DFT results

Crystal  Case  Method  Remark  C_Q(⁷¹Ga) [MHz]  Asymmetry parameter η of the electric field gradient tensor
amorphous In-Ga-Zn oxide (In:Ga:Zn = 2:3:1)  Ga atom (neighbours O at 1.88, 1.92 and 1.95 Å; H at 1.51 Å; nearest metal Ga at 3.05 Å; 1.51 Å from the defect) at an O vacancy holding one H (charge -1; as H on metal; the missing O was bonded to 2 In and 2 Ga; nearest metals In at 1.6 Å, In at 2.1 Å, Ga at 2.2 Å, Ga at 2.3 Å and Zn at 3.4 Å)  r2SCAN  such values missed their lab check; a learned potential made the glass; metals trap two of the electrons, and in HSE06 such forms are almost never as stable as charge +1; the sign means little, as η is near 1  -35.8  0.93